{"compound": "HfMg4SiO8", "space_group": "F-43m, No. 216", "method": "r2SCAN", "computed direct gap E_g,dir [eV]": 5.240}